La2Cu2O5 in Pbam, W_{La}, 1 of 8 replaced
functional: DFT (r2SCAN)
change in volume per atom: 3.710 %